DFT results

[MS-PBEl] N2 P1 Zr4 (space group #63), C_N center, 1 in 8: average DOS within approximately ±0.4 eV of the Fermi level = 0.428 states/eV per atom
[HSE] B1 Ga2 N3 (space group #38): hole eff. mass (directional harmonic avg.) = 2.640 m_e
[r²SCAN] Al3 Ga1 P1 Sb3(11-20) slab (space group #160), 8.5 Å film: valence band maximum below the vacuum level = 5.2 eV
[HSE] Cd1 Hg4 Te8 Zn3 (space group #8), Ga_Hg center (site 1 of 4), 1 in 12 (remark: doubtful: it includes the strain energy of another functional's geometry): energy of substitution = 0.5 eV
[PET-OMAD-S (machine-learned potential)] Mo8 Nb1 (space group #139) (remark: without LO-TO splitting): top zone-centre optical mode = 256 cm⁻¹
[HSE] AlN (space group F-43m), Ru substituting for Al, 12.5% Ru: theoretical largest spacing between adjacent energy levels near the Fermi level = 1.644 eV, theoretical occupied-unoccupied gap = 0.000 eV, total spin moment per cell = 1 Bohr magnetons, maximum site-projected spin moment = 0.514 Bohr magnetons; vs experiment: undoped AlN (zincblende, F-43m): band gap 5.34 eV
[HSE] Sn1 V8(101) slab (space group #139), 8.6 Å film: work function φ = 3.6 eV
[HSE06+D3(BJ)] Nb2 S7 Se3 Sn3 (space group #8), nanosheet, 1 layer (remark: doubtful: this k-mesh is coarse for a metal): E_vac − E_CBM = 5.4 eV